When layered LiRhO2 (R-3m) is calculated with r²SCAN, the d$_{NN}$(Rh–O) is 2.06 Å and the d$_{NN}$(Li–O) is 2.16 Å.
When LaKO$_2$ (#166) is calculated with r²SCAN, the d$_{NN}$(La–O) is 2.46 Å and the d$_{NN}$(K–O) is 2.87 Å.
We ran r2SCAN+rVV10 on CaAl2Si2-type Cd$_2$BaAs$_2$ and found that its d$_{NN}$(Cd–As) is 2.74 Å and its d$_{NN}$(Ba–As) is 3.30 Å.
We ran r²SCAN on Ti$_2$Sr$_2$BaO$_7$ (#139) and found that its d$_{NN}$(Ti–O) is 1.93 Å, its d$_{NN}$(Sr–O) is 2.48 Å and its d$_{NN}$(Ba–O) is 2.79 Å.